Mn substituting for Al at the Σ9 (221)[1-10] symmetric tilt grain boundary in CsCl-type NiAl, 4.06 solute atoms per nm² / PBEsol + Landauer transport (remark: the same calculation in r2SCAN missed its lab check on pure metals' clean boundaries; a lower structure may exist; the functionals differ widely on the added resistance; what a magnetic solute adds depends strongly on the functional; may not be converged) / specific resistance of one spin channel alone (spin up) 2.31 fΩ m² / specific resistance of one spin channel alone (spin down) 2.50 fΩ m²
Co at the Σ3(112)[1-10] symmetric tilt GB in fcc Ir, substituted for Ir, areal solute concentration 1.38 atoms/nm² / LDA + Landauer transport (remark: the same calculation in r2SCAN missed its lab check on pure metals' clean boundaries; what a magnetic solute adds depends strongly on the functional; may not be converged) / specific resistance of one spin channel alone (spin up) 1.19 fΩ m² / specific resistance of one spin channel alone (spin down) 1.14 fΩ m²